First-principles data

When a neutral W vacancy defect (Vac(W)) (site 3 of 3) in monoclinic ordered W0.6Mo0.4N (Cm, no. 8) (30-atom host supercell) is calculated with PBEsol, the mean density of states in a window of roughly ±0.4 eV centred on E_F is 0.444 states/eV per atom.

When orthorhombic PtNiSi2 (Pmc21, no. 26) is calculated with RPBE, the mean density of states in a window of roughly ±0.4 eV centred on E_F is 0.250 states/eV per atom.

We ran r2SCAN on a Pd-for-Cu substitution (Pd(Cu)) in trigonal Al2Cu (P-3m1, no. 164) (sublattice concentration 1/9) (remark: doubtful) and found that its mean density of states in a window of roughly ±0.4 eV centred on E_F is 0.232 states/eV per atom.

When Ru3Pt (P-6m2) (under -1% of biaxial strain in the (0001) plane) is calculated with PBEsol, the lattice parameter along the a axis is 2.680 Å and the unit-cell edge length c is 17.46 Å.

When Na3LiO2 (Pn-3m) is calculated with MACE-MPA-0 (machine-learned potential), the average volume per atom is 13.3 A^3/atom.

When the (110) surface of LaSO (Cmce) (8.0 Å film) is calculated with HSE06@PBE, the VBM depth below vacuum is 4.18 eV.

We ran r2SCAN+rVV10 on trigonal PbSbAsO6 (P312, no. 149) and found that its average volume per atom is 13.6 A^3/atom.

We ran PBE+D3(BJ) on an In-for-Mo substitution (In(Mo)) (site 1 of 3) in orthorhombic NbMo3S8 (Pmm2, no. 25) (sublattice concentration 1/6) and found that its lattice parameter along the a axis is 3.260 Å, its b is 11.85 Å, its unit-cell edge length c is 5.651 Å, its ⟨d⟩ from the doped site to its 6 NNs is 2.564 Å and its volumetric strain based on volume per atom is 3.856 %.